1. tetragonal CrTi2N3 in No. 139: MACE-MPA-0 (machine-learned potential) C44 85.21 GPa, VRH Poisson's ratio 0.283, polycrystalline P-wave velocity 8.460 km s⁻¹, transverse elastic wave velocity in the polycrystal 4.653 km s⁻¹, θ_D from the mean sound velocity 737.7 K
2. hexagonal InTi4As3 in No. 194, biaxial ε_∥ = +1%, (11-20) plane: r2SCAN meta-GGA unit cell dimension a 3.615 Å, cell parameter along the c axis 26.49 Å, density 5.940 g/cc, mean nearest-neighbour (NN) spacing 2.587 Å, shortest center-to-vertex distance in the In coordination polyhedron 2.985 Å, distance from In to its farthest first-shell neighbor 2.994 Å
3. HfGe2 in Cmcm, +1% uniaxial strain along [001]: r2SCAN meta-GGA distance from Hf to its farthest first-shell neighbor 3.114 Å, average strain perpendicular to the loading direction -0.321 %
4. Li3Zn in Fm-3m: PET-OMat-S (machine-learned potential) average volume per atom 16.3 Å^3/atom
5. LuMn2Sn2 in I4/mmm, on the lattice of LuMn2Ge2: r2SCAN meta-GGA mean nearest-neighbour (NN) spacing 2.607 Å, mean Sn-site bond distance (CN = 5) 2.493 Å
6. trigonal Ca6SO2Br6 in No. 162: HSE06+D3(BJ) calculated E_g (direct) 4.879 eV, hole effective mass m_h* harmonically averaged over directions 0.910 m0, isotropic shear modulus μ (Hill approximation) 15.78 GPa, polycrystalline Young's modulus (Hill) 40.62 GPa, C11 73.70 GPa, C12 27.80 GPa
7. KLiMnO2 in C2/m, spins alternating (010) planes: r2SCAN meta-GGA average volume per atom 13.5 Å^3/atom
8. trigonal Mg2SiS4 in No. 164: GLLB-SC hole effective mass m_h* harmonically averaged over directions 2.809 m0